An O atom (bonded to 2 Ga and 1 Zn; 3.08 Å from the defect) at an O vacancy holding two H (charge 0; as two H on metals; the missing O was bonded to 1 In, 1 Ga and 1 Zn; nearest metals Zn at 2.6 Å, In at 2.6 Å, Ga at 2.7 Å, Zn at 2.9 Å and Zn at 3.2 Å) in low-density a-InGaZnO4 (ρ = 5.53 g/cm³) was studied in HSE06 on r2SCAN geometries (remark: such values missed their lab check; a learned potential made the glass), where its ¹⁷O quadrupolar coupling constant C_Q equals 5.40 MHz.